Simulation summary

rev-vdW-DF2 predicts that the band of the Si-O stretch of O bonded to Hf and Si (mixed with the Hf-O stretch of O bonded to Hf and Si; one mode per cell) at the reacting site after the step O-H* + HfCl4 → O-HfCl3* + HCl on alpha-quartz SiO₂(0001) carrying 9.7 geminal silanols per square nanometre (supercell cross-section 1.4 nm²) (remark: not checked against measurements; the product may have lower forms) has a surface-normal component of the infrared intensity per cell of 190 km/mol.
PBEsol predicts that the band of the free N-H stretch of hydrogen-bonded NH2 bonded to Hf and Si (one mode per cell) at the reacting site before the step N-HfCl(NH2)2* + NH3 → N-Hf(NH2)3* + HCl (earlier: HfCl4 binds at N-H and loses Cl as HCl, then NH3 replaces the grafted group's Cl with NH2, releasing HCl (twice)) on β-Si₃N₄(0001) (NH₂: 6.0 nm⁻², NH: 6.0 nm⁻²) (supercell cross-section 1.5 nm²) (remark: not checked against measurements) has a surface-normal component of the infrared intensity per cell of 8.9 km/mol.
rev-vdW-DF2 gives the band of the torsion of CH3 bonded to N (mixed with the skeletal bend at N bonded to two C and Hf; the 2nd highest in wavenumber of 3 such; one mode per cell) at the reacting site after the step SiMe2(NMe2)2 → SiMe2(NMe2)* + NMe2* on (-111)-oriented monoclinic HfO₂ with a bare surface (supercell cross-section 1.3 nm²) (remark: not checked against measurements; the product may have lower forms) a surface-normal component of the infrared intensity per cell of 0.0 km/mol.
r2SCAN+rVV10 predicts that the band of the scissor of SiH2 bonded to Cl and Si (one mode per cell) at the reacting site after the step SiH2Cl2(g) → SiH2Cl* + Cl* (at two neighbouring top atoms (bare Si and bare Si)) on H-terminated Si(111) (apart from the reaction site) (supercell cross-section 1.2 nm²) (remark: not checked against measurements; the product may have lower forms) has a surface-normal component of the infrared intensity per cell of 12 km/mol.
r2SCAN+rVV10 predicts that the band of the antisymmetric N-C stretch of CH3 bonded to N (mixed with the rock of CH3 bonded to N; the lower in wavenumber of 2 such; one mode per cell) at the reacting site after the step Hf(NMe2)4 → Hf(NMe2)3* + NMe2* on Ru(0001), with a quarter layer of O in hcp hollows (2×2) (1.0 nm² cell) (remark: not checked against measurements; the product may have lower forms) has a surface-normal component of the infrared intensity per cell of 0.2 km/mol.